With RPBE, we obtain for Cu replacing Si at a (110) twin boundary in NiSi (MnP-type) (GB solute coverage = 1.47 atoms nm⁻²) (remark: not checked against measurements) a segregation energy from the same sort of site in bulk NiSi (negative if bound) (most stable site) of -0.60 eV.